DFT results

| Compound | System | Functional | q_ads (Bader) [e] | Change in work function due to adsorption [eV] | top harmonic vibrational frequency of the adsorbed species [cm⁻¹] |
|---|---|---|---|---|---|
| N2 adsorbed on Ru(0001) precovered with 1.3 dmbd per nm² | 1.59 nm² cell, dmbd: 2,3-dimethylbutadiene | rev-vdW-DF2 | -0.32 | 0.20 | 2068 |